First-principles data

| compound | space group | theory | result |
|---|---|---|---|
| Rb2ReClF5 | I4mm | DFT-r2SCAN | density-of-states mass of conduction electrons 33 m_e; conduction-band effective DOS at 300 K 4.8e+21 per cm³; energy of the next same-spin conduction band above the lowest conduction band 0.00 eV; mh 32 m_e; hole density-of-states effective mass 15 m_e; valence band effective density of states Nv at 300 K 1.5e+21 per cm³ |
| Ti3RuPd2 | P4/mmm | DFT-r2SCAN | Drude plasma frequency 3.78 eV; root-mean-square Fermi velocity 3.70 ×10⁵ m/s; electrical resistivity times electron MFP 13.4 ×10⁻¹⁶ Ω m²; minimum plasma frequency 1.33 eV; maximum plasma frequency 4.53 eV; resistivity × MFP along the best axis 9.46 ×10⁻¹⁶ Ω m² |
| Ag2BiAuCl6 | P1 | r2SCAN+rVV10 | hull distance 55 meV per atom; cohesion energy 2.83 eV atom⁻¹; crystallographic density Dx 5.20 g cm⁻³; formation energy per atom including spin-orbit coupling -0.727 eV atom⁻¹ |
| Sc2Zr2Ag | I4/mmm | DFT-r2SCAN | Bader partial charge averaged over Sc sites 1.23 e; Bader partial charge averaged over Zr sites -0.51 e; Bader partial charge averaged over Ag sites -1.42 e |